DFT results

BaPd₂Sb₂ (space group I4/mmm, No. 139) by PBE → calculated density 7.74 g/cm³, energy above the convex hull of competing phases 19 meV/atom, E_coh 3.72 eV per atom, density of states at the Fermi energy 0.41 per eV per atom
LiWF4 (space group Cmmm) by r2SCAN+U → calculated density 6.10 g/cm³